Computed values

At the RPBE on rescaled r2SCAN geometries level, interstitial H paired with interstitial O in elemental ruthenium (Ru) [No. 194] (96-site supercell, H–O distance 2.05 Å, no shared host neighbors, H coordinated by 3 Ru and O by 4 Ru) (remark: not checked against measurements) shows a binding energy of the complex (positive if association is favoured) of -0.176 eV.
According to PBEsol on rescaled r2SCAN geometries, the Ti-C pair (Ti on Al's site and interstitial C) in RuAl [Pm-3m] (CsCl type structure, 108-site supercell, 3.39 Å apart, sharing 2 host neighbours, C beside 2 Al and 4 Ru) (remark: not checked against measurements) has a binding energy of the complex (positive if association is favoured) of -0.010 eV.